Computed values

Calculations on Pd2CoNiTe6 (#146) with DFT-r2SCAN yield a states at the Fermi level of 0.55 per eV per atom.

Calculations on Sr3MgAg3 (C2/m) with DFT-r2SCAN yield a nearest neighbours (Mg–Ag) of 2.79 Å, a nearest neighbours (Ag–Ag) of 2.86 Å and a nearest neighbours (Sr–Ag) of 3.32 Å.

Calculations on AgAsF6 (Fm-3m) with r²SCAN shifted to the HSE06 gap yield an onset of direct absorption at 10 per μm of 5.73 eV, a direct absorption at 589 nm of 0.00 per μm and an efficiency of an ideal solar cell 0.5 μm thick by direct absorption of 0.0 %.

Calculations on La2Pd4AuZn3 (P-4m2) with DFT-r2SCAN yield an absorption of a small sphere in water (400 to 700 nm) of 21 μm²/μm³ and an absorption of a small sphere in water (700 to 1350 nm) of 5.2 μm²/μm³.

With DFT-r2SCAN, we obtain for Ni5AuAl6 (Cmmm) an elastic constant (C44) of 112 GPa, an elastic constant (C55) of 117 GPa and an elastic constant (C66) of 31.6 GPa.

Calculations on scheelite-type VSmO4 with DFT-r2SCAN yield a mean electron mass of 3.10 electron masses.

With DFT-r2SCAN, we obtain for TiPaKO5 (#15) a distance to the next valence band of 0.30 eV.

With DFT-r2SCAN, we obtain for Zn2PtNi (#123) a volume of 13.0 Å³ per atom.

Calculations on Ga4Rh3Ni (#69) with DFT-r2SCAN yield an interband ε2 (3 eV) of 12 and an interband ε2 (5 eV) of 6.0.

With DFT-r2SCAN, we obtain for La5B2O2N4 (#12) a width of hyperbolic range of 0.00 eV and a mean interband ε2 from 800 to 2500 nm of 14.

With r²SCAN+rVV10 shifted to the HSE06 gap, we obtain for TlKFr2Br6 (#225) a refractive index at long wavelengths of 1.83, an electronic permittivity of 3.36, a refractive index at 589 nm of 1.91, an onset of direct absorption at 1 per μm of 2.90 eV, a calculated onset above band gap of 0.31 eV and an onset of direct absorption at 10 per μm of 3.44 eV.

With DFT-r2SCAN, we obtain for PtSr3O6 (#148) an elastic constant (C15) of 6.2 GPa.

Calculations on RbNbOI4 (C2) with r²SCAN+rVV10 yield an energy of formation of -1.34 eV per atom.

Calculations on LaHfNbIr2 (I-4m2) with DFT-r2SCAN yield a mean Bader basin volume (La) of 22.4 Å³, a mean Bader basin volume (Hf) of 14.6 Å³, a mean Bader basin volume (Nb) of 16.0 Å³ and a mean Bader basin volume (Ir) of 28.0 Å³.

Calculations on Sm3Ir (Pnma) with DFT-r2SCAN yield a net moment without 4f moments of 0.33 μB per formula unit, a magnetisation without 4f moments of 0.033 T and a spin polarisation at Fermi level percent without 4f moments of 5.

With r²SCAN+U, we obtain for FeK2O4 (#62) a mean spins with what they induce (Fe) of 2 μB.

Calculations on Pt7Ni5 (#5) with DFT-r2SCAN yield a plasma frequency of 4.26 eV, a rms Fermi velocity of 3.00 ×10⁵ m/s, a resistivity times mean free path of 10.5 ×10⁻¹⁶ Ω m², a lowest plasma frequency of 3.93 eV, a highest plasma frequency of 4.42 eV and a resistivity times mean free path along best axis of 9.57 ×10⁻¹⁶ Ω m².

Calculations on VScSb (#62) with DFT-r2SCAN yield a largest spin moment within a sphere of 2.06 μB and a best other order less best altermagnet of -256 meV per magnetic atom.

With DFT-r2SCAN, we obtain for LaMgPtZn2 (Imm2) a nearest neighbours (Pt–Zn) of 2.59 Å, a nearest neighbours (Zn–Zn) of 2.66 Å, a nearest neighbours (Mg–Pt) of 2.69 Å and a nearest neighbours (La–Pt) of 3.12 Å.

Calculations on AlCu7La2 (#115) with DFT-r2SCAN yield an interband ε2 (3 eV) of 9.5 and an interband ε2 (5 eV) of 5.3.

With DFT-r2SCAN, we obtain for In4PtNi (#123) a calculated band gap with spin-orbit coupling of 0.00 eV.

Calculations on Ga9Ru2La3 (#71) with DFT-r2SCAN yield a permittivity at 633 nm (ε1) of 6.5 and a permittivity at 633 nm (ε2) of 22.

Calculations on TlSi3BO8 (#2) with DFT-r2SCAN yield a calculated least direct gap of 4.88 eV and a calculated band gap with spin-orbit coupling of 4.56 eV.

Calculations on YRu6P4 (P-6m2) with DFT-r2SCAN yield an electrons per atom (filled shells, Y 4d) of 2.2, a band centre from the Fermi level (filled shells, Y 4d) of -3.20 eV, an electrons per atom (filled shells, Ru 4d) of 7.3, a band centre from the Fermi level (filled shells, Ru 4d) of -2.81 eV, an electrons per atom (filled shells, P 3p) of 3.4 and a band centre from the Fermi level (filled shells, P 3p) of -5.15 eV.